Simulation summary

crystal  system  theory  remark  log10 of the equilibrium constant at 25 °C
reaction [Zr(C₂H₄NO₂)(OH)₃(H₂O)] + C₂H₅NO₂ ⇌ [Zr(C₂H₄NO₂)₂(OH)₂(H₂O)] + H₂O in aqueous solution  ligand, in any protonation state: glycinate  PBE0-D3(BJ)/SMD//B3LYP-D4 with no outer waters  not checked against measurements, and ωB97M-V/SMD's mean absolute error on binding constants is 8.1 log units  2.8